According to DFT-LDA, the (010) facet of TaW₂Mo [Immm] (8.9 Å thick) (remark: doubtful: it includes the strain energy of another functional's geometry) has a surface energy σ of 3.41 J/m2.
At the SevenNet-0 (machine-learned potential) level, Ba₆ScAl₃O₁₂ [Amm2] shows a Γ-point frequency of the computational cell's topmost phonon branch of 659.2 cm^-1.
According to GGA-PBEsol, a neutral H interstitial in Cd2Hg2STe3 [Pmm2] (32-atom cell, from the pure elements) has an energy of formation of 0.79 eV.
According to AM05, Mn₃Ni₂ [P4/mmm] (remark: doubtful: it includes the strain energy of another functional's geometry) has a heat of formation of 0.24 eV per atom.
At the GGA-PBEsol level, a neutral Ag vacancy (site 2 of 7) in AuAg14Bi [Amm2] (32-atom cell) shows an electronic density of states near the Fermi level (within about 0.4 eV) of 0.307 states/eV per atom.
According to r2SCAN meta-GGA, the (100) facet of AgCuS [Pnma] (15.9 Å thick) has a surface energy σ of 0.68 J/m2.
At the HSE06 hybrid DFT level, a neutral Oᵢ center in PtPbAsO₆ [P312] (27 atoms per supercell) shows an electronic density of states near the Fermi level (within about 0.4 eV) of 0.143 states/eV per atom.
According to r2SCAN meta-GGA, Ir₄AlIn₂Sn₃ [P2/m] has an electronic density of states near the Fermi level (within about 0.4 eV) of 0.321 states/eV per atom and a ΔH_mix relative to Ir₄In₃Sn₃ (P2/m) and Ir₄Al₃Sn₃ (P2/m) of -18.75 meV per atom.